DFT (PBEsol) predicts that ScHfSb [P4/nmm, No. 129] has a volume of 22 Å3/atom.
PET-OMAD-S (machine-learned potential) predicts that Na$_{2}$AgPd$_{3}$Al$_{4}$ [P-4m2, No. 115] (remark: doubtful: it relaxed to a cell whose proportions differ from the given one's by over 8%) has a wavenumber of the lowest-lying optical phonon at the Brillouin zone centre (negative if imaginary) of 49.83 cm-1.
hybrid DFT (HSE06) predicts that Rb$_{3}$BiAs$_{6}$Se$_{12}$ [P-3, No. 147] has a computed smallest direct gap of 2.396 eV and a directional harmonic mean hole mass ⟨1/m$_{h}$*⟩⁻¹ of 2.031 m_e.
hybrid DFT (HSE06) predicts that ordered Ba$_{0.5}$Sr$_{0.5}$Cr$_{2}$O$_{4}$ [P-31m, No. 162] has a computed band gap E$_{g}$ of 0.0 eV.
DFT (PBEsol) gives Ru$_{3}$Ga$_{2}$B$_{2}$ [Cmmm, No. 65] (+1.2% [001] uniaxial strain) a volume of 11 Å3/atom.
HSE06+D3 gives ordered Al$_{0.25}$Ga$_{0.75}$Te$_{0.75}$Se$_{0.25}$ [Cm, No. 8] (biaxially strained by -0.5% in the (001) plane) a d$_{max}$ from Ga to its first coordination shell of 2.641 angstrom and a strain along the (001) plane normal of 0.332 %.
MACE-MPA-0 (machine-learned potential) predicts that Y$_{4}$SeO$_{2}$ [R-3m, No. 166] has a volume of 20 Å3/atom.
DFT (PBEsol) gives Ru$_{21}$B$_{6}$Sn$_{2}$ [Fm-3m, No. 225] a volume of 12 Å3/atom.
MACE-MPA-0 (machine-learned potential) predicts that MnNi$_{2}$ [Cmcm, No. 63] (remark: not the ground state; without LO-TO splitting) has a maximum zone-center phonon frequency (no LO-TO splitting) of 251 cm-1.
DFT (PBEsol) predicts that ordered ZnS$_{0.5}$Se$_{0.5}$ [Cm, No. 8] has an energy difference ΔE with respect to the Pm ordered configuration of 1.834 meV per atom.
DFT (PBEsol) gives Hf$_{5}$Os$_{4}$Co [P4/mmm, No. 123] (biaxially strained by +1.5% in the (001) plane) a strain along the (001) plane normal of -0.917 %.
hybrid DFT (HSE06) predicts that RbIF$_{6}$ [R-3m, No. 166] has a m$_{e}$* of 2.36 m_e.
DFT (r2SCAN) gives Mn$_{4}$P$_{3}$ [C2/m, No. 12] (at a pressure of 6 GPa) a volume of 12 Å3/atom.
DFT (r2SCAN) predicts that V$_{8}$CrMo$_{3}$ [C2/m, No. 12] (biaxially strained by +1.5% in the (100) plane, cell otherwise fixed) has an average DOS within approximately ±0.4 eV of the Fermi level of 1.188 states/eV per atom, a strain energy per atom of 9.314 meV per atom and a mean in-plane stress σ$_{∥}$ (positive = tensile) of 6.852 GPa.
r2SCAN+rVV10 gives Ge$_{2}$BiSc$_{3}$Te$_{8}$ [Pm, No. 6] (+0.5% [010] uniaxial strain) a lattice parameter along the a axis of 7.201 angstrom, a unit cell dimension b of 4.155 angstrom, a unit cell dimension c of 14.47 angstrom, a mass density of 5.873 g cm⁻³, a mean nearest-neighbour distance of 2.878 angstrom and a min. Te–1NN distance of 2.794 angstrom.
hybrid DFT (HSE06) gives BeZnGe$_{2}$N$_{4}$ [Aem2, No. 39] an energy difference ΔE with respect to the I-4 ordered configuration of 53.32 meV per atom.
PET-OMat-S (machine-learned potential) predicts that ordered MgSnS$_{0.5}$Te$_{1.5}$ [P4mm, No. 99] has a wavenumber of the lowest-lying optical phonon at the Brillouin zone centre (negative if imaginary) of -99.42 cm-1.
DFT (r2SCAN) gives Hg$_{2}$GeS$_{4}$ [I-42m, No. 121] a m$_{e}$* of 0.18 m_e.
SevenNet-l3i5 (machine-learned potential) predicts that Au2GaGe2 [Cmc21] (remark: without LO-TO splitting) has a maximum zone-center phonon frequency (no LO-TO splitting) of 178 cm-1.
rev-vdW-DF2 predicts that LuPd$_{3}$ [Pm-3m, No. 221] has a B$_{0}$ of 152 GPa.
hybrid DFT (HSE06) predicts that ordered Hf$_{2}$TiSi$_{0.5}$Ge$_{1.5}$ [Amm2, No. 38] (+1.2% [100] uniaxial strain) has a computed band gap E$_{g}$ of 0.0 eV.
DFT (r2SCAN) predicts that Pb2SnHgTe4 [No. 166] has a lattice parameter along the a axis of 4.530 angstrom, a unit cell dimension c of 43.97 angstrom, a mass density of 7.930 g cm⁻³ and a mean nearest-neighbour distance of 3.165 angstrom.
DFT (r2SCAN) gives BaPbCo$_{2}$O$_{6}$ [P-6m2, No. 187] (spin-unpolarized) a volume of 13 Å3/atom.
hybrid DFT (HSE06) gives SrZnO2 [Cmcm] (remark: doubtful: it includes the strain energy of another functional's geometry) a formation enthalpy of -2.1 eV per atom.
PET-OMAD-S (machine-learned potential) gives Sn2Ge3Se2Te3 [Imm2] a formation enthalpy of -0.2 eV per atom.
HSE12s predicts that Ru$_{7}$Al$_{3}$ [C2/m, No. 12] (in the Ru$_{7}$Ga$_{3}$ lattice) has an average DOS within approximately ±0.2 eV of the Fermi level of 0.384 states/eV per atom.
optB88-vdW gives K2BaIrO4 [I-4m2] (-1% biaxial strain in the (001) plane) a maximum local spin moment of 1.512 μ_B.
HSE06+BSE predicts that SO$_{3}$ [P2$_{1}$/c, No. 14] has an electron–hole binding energy of the lowest direct excitonic state of 2.233 eV, an optical gap (lowest bright exciton) of 5.807 eV, a photon energy at which the absorption coefficient reaches 10 μm⁻¹ of 5.663 eV, a reflectance at 589 nm of 6.724 % and an index of refraction at 589 nm of 1.700.
DFT (LDA) gives MnNiGa [P6$_{3}$/mmc, No. 194] a volume of 12 Å3/atom.
r2SCAN+rVV10 predicts that Cr$_{8}$Pt [I4/mmm, No. 139] (in the V$_{8}$Pt lattice) has an average DOS within approximately ±0.2 eV of the Fermi level of 1.052 states/eV per atom.
HSE06+D3(BJ) gives C$_{2}$H$_{7}$ClN$_{4}$O$_{5}$ [P2$_{1}$/c, No. 14] (at a pressure of 4 GPa) a computed band gap E$_{g}$ of 6.5 eV.
PBEsol+DMFT predicts that RuCo$_{2}$CuAl$_{4}$ [R-3m, No. 166] has a largest persistent d-electron local moment in the paramagnet of 0.315 μ_B, a max. instantaneous d moment of 1.350 μ_B and a m*/m$_{band}$ of 1.408.